DFT results

formula & space group & case & method & Seebeck coefficient at 900 K (doping 1e+18 per cm³) [μV/K] & Seebeck coefficient at 900 K (doping 1e+19 per cm³) [μV/K] & Seebeck coefficient at 900 K (doping 1e+20 per cm³) [μV/K] & Seebeck coefficient at 900 K (doping 1e+21 per cm³) [μV/K] \\
\hline
RhInO$_{3}$ & Pnma & hole carriers & HSE06 + SOC & 832 & 634 & 435 & 237 \\